{"compound": "Zr6ZnSb2", "space_group": "P-62m", "system": "pressure: 2 GPa", "method": "r2SCAN", "cell volume per atom [Å3/atom]": 21.6}
{"compound": "Pb3Ti2SnO9", "space_group": "Cm", "system": "-1.5% uniaxial strain along [001]", "method": "PBEsol", "cell volume per atom [Å3/atom]": 12.7}